Computed values

| formula | symmetry | system | functional | remark | result |
|---|---|---|---|---|---|
| Re interstitial in a-Ru72B28 | - | relaxed from the largest voids, mean over sites | r2SCAN meta-GGA | a learned potential made the glass | Bader charge of Re at the saddle point of the lowest-barrier hop 0.46 e; Bader atomic volume of Re at the saddle point of the lowest-barrier jump 14.1 Å3; magnetic moment of Re at the easiest hop's saddle 0 μB; distance from Re to its nearest atom at the easiest hop's saddle 2.24 Å |
| MoC | P-6m2 | Re migration by the vacancy mechanism, on Mo's site, paired with a vacancy of Mo | r2SCAN meta-GGA | a structure wasn't relaxed in its final electronic state | QB(Re, TS) from Bader charge analysis 1.00 e; transition-state rhenium magnetic moment 0.64 μB; relaxation volume at the saddle point 1.7 Å3; minimum Re-C distance at the transition state 1.93 Å |
| lone Re adatom on a suspended h-BN sheet, one layer thick, with one SW defect | - | where it lands from above | r2SCAN+rVV10 | - | Re Bader charge 0.10 e; local magnetic moment on the Re atom from Hirshfeld partitioning 0.84 μB; total magnetic moment 1 μB; r_min(Re–N) 1.99 Å; r_min(Re–B) 1.99 Å |
| Re interstitial in a-TaC | - | relaxed from the largest voids, mean over sites | r2SCAN meta-GGA | a learned potential made the glass | QTAIM charge of Re at the equilibrium position 0.34 e; Bader atomic volume of Re in the relaxed resting position 16.2 Å3; m_Re at the local minimum 0 μB; minimum interatomic distance to Re at its resting site 2.08 Å |